Calculated properties

formula; space group; system; method; calculated band gap [eV]
PbC2O4; C2/c; in the SnC2O4 lattice; DFT-HSE06; 4.34